[LDA+U] C4Cl3CoO4Pb (space group R3, #146): lowest optical phonon at the zone centre (negative if imaginary) = 52.17 cm⁻¹
[PET-OMat-S (machine-learned potential)] YInMn2O7 (space group Imma, #74): lowest optical phonon at the zone centre (negative if imaginary) = 46.67 cm⁻¹
[SevenNet-l3i5 (machine-learned potential)] TmNiGe (space group P63/mmc, #194): lowest optical phonon at the zone centre (negative if imaginary) = -40.23 cm⁻¹
[GFN1-xTB (tight binding)] Cu2ZnBr2I2 (space group P1): lowest optical phonon at the zone centre (negative if imaginary) = 56.84 cm⁻¹
[PET-OMat-S (machine-learned potential)] Sc5Ir4Ga (space group P4/mmm, #123): lowest optical phonon at the zone centre (negative if imaginary) = 54.46 cm⁻¹
[LDA] cinnabar-type HgSe (space group P3221, #154): lowest optical phonon at the zone centre (negative if imaginary) = 28.80 cm⁻¹
[MEAM (force field)] MnFeCoNi (space group I-4m2, #119): lowest optical phonon at the zone centre (negative if imaginary) = 180.9 cm⁻¹
[SevenNet-0+D3(BJ) (machine-learned potential)] Sr2ZnO3 (space group P-3m1): lowest optical phonon at the zone centre (negative if imaginary) = 41.25 cm⁻¹
[MACE-MPA-0 (machine-learned potential)] Ga2Al4Sb3As3 (space group Cm, #8): lowest optical phonon at the zone centre (negative if imaginary) = 49.56 cm⁻¹
[HSE06] Ti2WGe2 (space group P4/mbm, #127): lowest optical phonon at the zone centre (negative if imaginary) = 54.97 cm⁻¹
[PBEsol] Li2CdGeS3Se (space group Cm, #8): lowest optical phonon at the zone centre (negative if imaginary) = 64.00 cm⁻¹, mean electronic relative permittivity = 5.551, long-wavelength refractive index (mean over directions) = 2.356
[SevenNet-l3i5 (machine-learned potential)] Zr3Ni2Cu (space group Cmmm, #65): lowest optical phonon at the zone centre (negative if imaginary) = -68.88 cm⁻¹
[PET-MAD-S 1.6+D3(BJ) (machine-learned potential)] C18H14O2S2 (space group P-1, #2): lowest optical phonon at the zone centre (negative if imaginary) = 49.14 cm⁻¹
[PBEsol] Ru9O10 (space group P-1, #2): lowest optical phonon at the zone centre (negative if imaginary) = 72.84 cm⁻¹
[PET-OMat-S (machine-learned potential)] Cs2TlBr3 (space group Immm, #71): lowest optical phonon at the zone centre (negative if imaginary) = -31.16 cm⁻¹
[r2SCAN] WMoS3Se, sheet, +2% uniaxial strain in its plane, at right angles to a shortest lattice vector: lowest optical phonon at the zone centre (negative if imaginary) = 124.2 cm⁻¹